| crystal | space group | theory | result |
|---|---|---|---|
| FeHf3Sc3Te2 | Amm2, orthorhombic | r2SCAN | maximum ρλ over the transport axes 47.7 ×10⁻¹⁶ Ω m²; current spin polarization 44 % |
| InPd4Se8 | F-43m, cubic | r2SCAN | unscreened free-electron (Drude) plasma energy 2.93 eV; lowest plasmon excitation energy 17.70 eV; solar absorptance αs (opaque) 54 %; visible light transmittance of a 10 nm film 26 %; ⟨ε2^inter⟩ (800–2500 nm) 17 |
| SrCu2Sb2 | P4/nmm | r2SCAN | cell volume per atom 22 Å³ per atom |
| Sr3CuIrO6 | C2/c | r2SCAN | C11 162 GPa; C12 77.0 GPa; C13 89.9 GPa; C22 169 GPa; C23 69.1 GPa; C33 196 GPa |